- 3C-SiC [F-43m], Ni on C's site, neutral: hybrid DFT (HSE06) (remark: from a small supercell, whose images affect the defect strongly) on-site force constant of Ni along the softest direction 11.9 eV/Å², intermediate principal on-site spring constant k_mid of nickel 17.5 eV/Å², on-site IFC of Ni (stiffest axis) 32.1 eV/Å²